Calculations on Cd4ZnS4Te (space group I-4m2, #119) with HSE yield a ΔHf of -0.74 eV/atom.